Calculated properties

HSE06 with spin–orbit coupling run on monoclinic BiInS2 [C2/m, monoclinic], mobile holes (h⁺) finished: thermoelectric power (TEP) at 300 K with doping of 1e+18 per cubic centimetre = 15 uV/K, thermoelectric power (TEP) at 300 K with doping of 1e+19 per cubic centimetre = 15 uV/K, thermoelectric power (TEP) at 300 K with doping of 1e+20 per cubic centimetre = 17 uV/K, thermoelectric power (TEP) at 300 K with doping of 1e+21 per cubic centimetre = 8 uV/K
HSE06 with spin–orbit coupling run on Sr2CaMgSe4 [P2/m], holes finished: thermoelectric power (TEP) at 300 K with doping of 1e+18 per cubic centimetre = 457 uV/K, thermoelectric power (TEP) at 300 K with doping of 1e+19 per cubic centimetre = 270 uV/K, thermoelectric power (TEP) at 300 K with doping of 1e+20 per cubic centimetre = 121 uV/K, thermoelectric power (TEP) at 300 K with doping of 1e+21 per cubic centimetre = 35 uV/K
HSE06 with spin–orbit coupling run on monoclinic LaY2N3 [C2/m, monoclinic], negative charge carriers (e⁻) finished: thermoelectric power (TEP) at 300 K with doping of 1e+18 per cubic centimetre = -445 uV/K, thermoelectric power (TEP) at 300 K with doping of 1e+19 per cubic centimetre = -253 uV/K, thermoelectric power (TEP) at 300 K with doping of 1e+20 per cubic centimetre = -93 uV/K, thermoelectric power (TEP) at 300 K with doping of 1e+21 per cubic centimetre = -22 uV/K
HSE06 with spin–orbit coupling run on orthorhombic YScO3 [Imma, orthorhombic], mobile holes (h⁺) finished: thermoelectric power (TEP) at 300 K with doping of 1e+18 per cubic centimetre = 527 uV/K, thermoelectric power (TEP) at 300 K with doping of 1e+19 per cubic centimetre = 331 uV/K, thermoelectric power (TEP) at 300 K with doping of 1e+20 per cubic centimetre = 152 uV/K, thermoelectric power (TEP) at 300 K with doping of 1e+21 per cubic centimetre = 48 uV/K
r²SCAN with spin–orbit coupling run on monoclinic BiScO4 [P2/c, monoclinic], mobile holes (h⁺) finished: thermoelectric power (TEP) at 300 K with doping of 1e+18 per cubic centimetre = 728 uV/K, thermoelectric power (TEP) at 300 K with doping of 1e+19 per cubic centimetre = 530 uV/K, thermoelectric power (TEP) at 300 K with doping of 1e+20 per cubic centimetre = 334 uV/K, thermoelectric power (TEP) at 300 K with doping of 1e+21 per cubic centimetre = 156 uV/K
r²SCAN with spin–orbit coupling run on tetragonal SrAu2O4 [I4_1/a, tetragonal], negative charge carriers (e⁻) finished: thermoelectric power (TEP) at 300 K with doping of 1e+18 per cubic centimetre = -668 uV/K, thermoelectric power (TEP) at 300 K with doping of 1e+19 per cubic centimetre = -469 uV/K, thermoelectric power (TEP) at 300 K with doping of 1e+20 per cubic centimetre = -272 uV/K, thermoelectric power (TEP) at 300 K with doping of 1e+21 per cubic centimetre = -93 uV/K
HSE06 with spin–orbit coupling run on monoclinic In2Te3 [Cc, monoclinic], negative charge carriers (e⁻) finished: thermoelectric power (TEP) at 300 K with doping of 1e+18 per cubic centimetre = -239 uV/K, thermoelectric power (TEP) at 300 K with doping of 1e+19 per cubic centimetre = -86 uV/K, thermoelectric power (TEP) at 300 K with doping of 1e+20 per cubic centimetre = -68 uV/K, thermoelectric power (TEP) at 300 K with doping of 1e+21 per cubic centimetre = -53 uV/K
HSE06 with spin–orbit coupling run on monoclinic LuTa3O9 [P2_1/m, monoclinic], negative charge carriers (e⁻) finished: thermoelectric power (TEP) at 300 K with doping of 1e+18 per cubic centimetre = -586 uV/K, thermoelectric power (TEP) at 300 K with doping of 1e+19 per cubic centimetre = -390 uV/K, thermoelectric power (TEP) at 300 K with doping of 1e+20 per cubic centimetre = -208 uV/K, thermoelectric power (TEP) at 300 K with doping of 1e+21 per cubic centimetre = -68 uV/K
r²SCAN with spin–orbit coupling run on orthorhombic Cs2LiVS4 [Fddd, orthorhombic], negative charge carriers (e⁻) finished: thermoelectric power (TEP) at 300 K with doping of 1e+18 per cubic centimetre = -564 uV/K, thermoelectric power (TEP) at 300 K with doping of 1e+19 per cubic centimetre = -367 uV/K, thermoelectric power (TEP) at 300 K with doping of 1e+20 per cubic centimetre = -180 uV/K, thermoelectric power (TEP) at 300 K with doping of 1e+21 per cubic centimetre = -64 uV/K
r²SCAN with spin–orbit coupling run on orthorhombic SiSeS [Ima2, orthorhombic], mobile holes (h⁺) finished: thermoelectric power (TEP) at 300 K with doping of 1e+18 per cubic centimetre = 646 uV/K, thermoelectric power (TEP) at 300 K with doping of 1e+19 per cubic centimetre = 448 uV/K, thermoelectric power (TEP) at 300 K with doping of 1e+20 per cubic centimetre = 253 uV/K, thermoelectric power (TEP) at 300 K with doping of 1e+21 per cubic centimetre = 77 uV/K
HSE06 with spin–orbit coupling run on orthorhombic MoO2F2 [Cmcm, orthorhombic], negative charge carriers (e⁻) finished: thermoelectric power (TEP) at 300 K with doping of 1e+18 per cubic centimetre = -600 uV/K, thermoelectric power (TEP) at 300 K with doping of 1e+19 per cubic centimetre = -402 uV/K, thermoelectric power (TEP) at 300 K with doping of 1e+20 per cubic centimetre = -205 uV/K, thermoelectric power (TEP) at 300 K with doping of 1e+21 per cubic centimetre = -66 uV/K
HSE06 with spin–orbit coupling run on orthorhombic Ca3Te2Se [Immm, orthorhombic], negative charge carriers (e⁻) finished: thermoelectric power (TEP) at 300 K with doping of 1e+18 per cubic centimetre = -480 uV/K, thermoelectric power (TEP) at 300 K with doping of 1e+19 per cubic centimetre = -286 uV/K, thermoelectric power (TEP) at 300 K with doping of 1e+20 per cubic centimetre = -115 uV/K, thermoelectric power (TEP) at 300 K with doping of 1e+21 per cubic centimetre = -27 uV/K